Simulation summary

| Formula | System | Method | Remark | Result |
|---|---|---|---|---|
| reaction Ir(EtCp)(cod)* → Ir(cyclo[CH2CH2CHCHCH2CHCHCH])(EtCp)* + H* on Al/Ir-terminated IrAl(110) | cod: 1,5-cyclooctadiene | rev-vdW-DF2 | - | breaking C-H bond distance at the TS 1.64 Å; modulus of the imaginary harmonic frequency of the transition structure on a rigid slab 645 cm^-1; q_Bader(ads) at the TS 0.03 e; ZPE correction to the forward barrier -0.10 eV |
| amorphous oxide with a metal composition of In:Ga:Zn = 4:1:1 | O atom (bonded to 3 In; 2.68 Å from the defect) at an O vacancy (charge +2; the missing O was bonded to 4 In; nearest metals In at 2.2 Å, In at 2.2 Å, In at 2.7 Å, In at 3.4 Å and In at 3.7 Å) | LAK on r²SCAN geometries | such values missed their lab check; a learned potential made the glass; includes a lasting rearrangement of the glass | ¹⁷O quadrupolar coupling constant C_Q 4.27 MHz |